crystal	space group	method	remark	ΔEf [eV atom⁻¹]
cubic Cs3RbBr4	Im-3m	PBEsol	-	-1.87
tetragonal PbIn2Te4	I422	r2SCAN	-	-0.41
tetragonal RbMgAuTe2	I-4m2	PBEsol	-	-0.72
tetragonal V6IrCo	I4/mmm	r2SCAN	-	-0.29
hexagonal Mo4GeC2P	P-6m2	rVV10	-	-0.08
tetragonal Sc3Ni2Hg	P4/mmm	PET-OMat-S (machine-learned potential)	-	-0.47
orthorhombic Ge2H6O2Te	Cmcm	r2SCAN+D3(BJ)-ATM	-	0.01
rhombohedral Mn3Fe2Co2	R3m	SevenNet-l3i5 (machine-learned potential)	-	-0.02
orthorhombic MgCdS2	Pmc21	HSE06	-	-1.15
tetragonal Fe5Pt2PdNi2	P4/mmm	BLYP	doubtful: it includes the strain energy of another functional's geometry	-0.05
orthorhombic Li2BeSiTe4	Ama2	SevenNet-0 (machine-learned potential)	-	-0.45
tetragonal Fe2SnSi	P4/mmm	WC	doubtful: it includes the strain energy of another functional's geometry	-0.10
rhombohedral Pb3Si4C3	R3m	PBEsol	-	0.76
Nb4Al3Mo2	P-3m1	HSE06	-	-0.17
tetragonal MgY2GaO	P4/mmm	r2SCAN	-	-1.46
Ti3In	P4/mmm	r2SCAN	-	-0.14
cubic NbAu7	Fm-3m	PET-OMat-S (machine-learned potential)	-	0.11
tetragonal Fe7Co5PtNi	P4mm	N12	doubtful: it includes the strain energy of another functional's geometry	0.00
rhombohedral GeSb2Se2Te2	R-3m	PET-OMAD-S (machine-learned potential)	-	-0.02
trigonal TlHgSbBr6	P312	LDA	doubtful: it includes the strain energy of another functional's geometry	-0.84
tetragonal Ag2CuInS4	I-42m	PET-OMat-S (machine-learned potential)	-	-0.23
tetragonal In2Ga2PSb3	P-4m2	PET-OMat-S (machine-learned potential)	-	-0.13
monoclinic Cd3Pb3Se2Te4	Cm	HSE06	-	-0.49
cubic Rh2VAl	Fm-3m	PET-OMat-S (machine-learned potential)	-	-0.64